Computed values

Within r2SCAN meta-GGA, BiCa2F2 in I4/mmm is found to have an E_form of -2.94 eV per atom.

Within r2SCAN meta-GGA, Cr4GeSe8 in R-3m is found to have an elastic shear modulus of 25.4 GPa, an E of 63.9 GPa, a Poisson's coefficient ν of 0.26, a theoretical density of 5.30 g/cm^3, a K of 41.3 GPa and a universal anisotropy factor A_U of 0.84.

Within r2SCAN meta-GGA, F5OTiTl3 in P1 is found to have a Ti–O nearest-neighbor distance of 1.73 angstrom, a Ti–F nearest-neighbor distance of 1.91 angstrom, a Tl–F nearest-neighbor distance of 2.59 angstrom and a Tl–O nearest-neighbor distance of 2.65 angstrom.

Hf3Ru4Sb in R-3m was studied in r2SCAN meta-GGA, where its number of electrons in occupied 5d states per Hf atom equals 2.9, its centroid of the occupied Hf 5d PDOS (E_F = 0) equals -3.51 eV, its number of electrons in occupied 4d states per Ru atom equals 7.5, its centroid of the occupied Ru 4d PDOS (E_F = 0) equals -3.13 eV, its number of electrons in occupied 5s states per Sb atom equals 1.4 and its centroid of the occupied Sb 5s PDOS (E_F = 0) equals -11.53 eV.